* Mg3BN3 (P63/mmc), Ge substituting for Mg (4-fold site), 1 in 24: hybrid DFT (HSE06) lattice constant a 3.576 Å, lattice constant c 15.79 Å, mean distance from the doped site to its 4 nearest neighbours 2.224 Å, change in volume per atom 1.000 %
* tetragonal In4SbTe3 (No. 139), point defect Br_Te (site 2 of 2), substituted fraction x = 1/12: DFT (r2SCAN) lattice constant a 6.206 Å, lattice constant c 12.36 Å, mean distance from the doped site to its 6 nearest neighbours 3.166 Å, change in volume per atom 0.633 %
* tetragonal AlHfNbO6 (No. 102), point defect N_O (site 1 of 3), dopant: N, 4.17%: hybrid DFT (HSE06) calculated widest gap near the Fermi level 2.918 eV, calculated gap between filled and empty levels 2.918 eV, net spin moment of the cell 1 μB, largest spin moment on one atom 0.696 μB
* tetragonal La7Bi3N2 (No. 139), point defect P_Bi (9-fold site), substituted fraction x = 1/6: DFT (r2SCAN) (remark: doubtful: the result may have an error that comes from the set-up or the analysis) mean distance from the doped site to its 9 nearest neighbours 3.383 Å